DFT results

compound  space group  case  theory  remark  result  lab value
plumbous fluoride (PbF2)  P4_12_12, tetragonal  -  DFT-PBEsol  -  static dielectric constant 19  PbF2 (cubic, Fm-3m): static permittivity 29.3 (temperature doubtful, printed as about 20 K)
LuYTa2O8  P2, monoclinic  -  DFT-PBE  -  hole mass (harmonic mean over directions) 1.931 m_e  -
YAlN2  R-3m, rhombohedral  -  DFT-PBE  -  mean electron effective mass 0.32 electron masses  -
Ga4AlAs2Sb3  R3m, rhombohedral  -  DFT-PBE  doubtful  density of states within about 0.2 eV of the Fermi level 0.033 states/eV per atom  -
SrSnTi2O6  P4/mmm, tetragonal  at 2 GPa  DFT-PBEsol  -  lattice constant a 3.888 Å; lattice constant c 7.781 Å; density 5.621 g/cm³; mean distance to the nearest neighbour 2.103 Å; shortest distance from Sr to its first shell of neighbours 2.733 Å; longest distance from Sr to its first shell of neighbours 2.749 Å  -
Zr10Al3Sb3  P-62m  -2.4% biaxial strain in the (0001) plane  SevenNet-l3i5 (machine-learned potential)  -  volume 21 Å³ per atom  -
ordered ZnSe0.5Te0.5  P3m1, trigonal  -  WC  -  mean electron effective mass 0.06 electron masses  -
ZnCdGa4O8  F-43m, cubic  at 5 GPa  GFN1-xTB (tight binding)  -  volume 11 Å³ per atom  -